SOGGA gives substitutional Si on the Ge site in nickel orthogermanate [I4₁/amd] (1 in every 4 substituted) a M_tot per cell of 16 Bohr magnetons and a maximum site-projected spin moment of 1.544 Bohr magnetons.
r2SCAN+rVV10 gives a neutral Ge vacancy (site 6 of 6) in Ge8S3Se5 [P1] (32-atom cell) a M_tot per cell of 0.000 Bohr magnetons and a maximum site-projected spin moment of 0.000 Bohr magnetons.
HSE predicts that substitutional Co on the Fe site (8-fold site) in Fe5 Ge3 [P6₃/mcm] (1 in every 20 substituted) (remark: doubtful: the cells may differ in a second way, such as a distortion that only some of them made, so their differences needn't come from the stated change) has a M_tot per cell of 54.29 Bohr magnetons.
r2SCAN+rVV10 predicts that substitutional Na on the Ti site in K2NiF4-type distrontium titanate (1 in every 5 substituted) has a M_tot per cell of 3 Bohr magnetons and a maximum site-projected spin moment of 0.722 Bohr magnetons.
r2SCAN+rVV10 predicts that substitutional Ni on the S site in sulfuric anhydride [P2₁/c] (1 in every 8 substituted) has a M_tot per cell of 2 Bohr magnetons and a maximum site-projected spin moment of 0.657 Bohr magnetons.
r²SCAN predicts that substitutional Ir on the Ti site in rutile titania [P4₂/mnm] (1 in every 8 substituted) has a M_tot per cell of 1 Bohr magnetons and a maximum site-projected spin moment of 0.508 Bohr magnetons.
r²SCAN predicts that substitutional Sc on the vanadium site in indium orthovanadate [Cmcm] (1 in every 6 substituted) has a M_tot per cell of 2 Bohr magnetons and a maximum site-projected spin moment of 0.819 Bohr magnetons.
TASK predicts that substitutional N on the O site in Ba2 Ir1 O4 [P4/mmm] (1 in every 16 substituted) (remark: not the ground state) has a M_tot per cell of 8.988 Bohr magnetons and a maximum site-projected spin moment of 1.747 Bohr magnetons.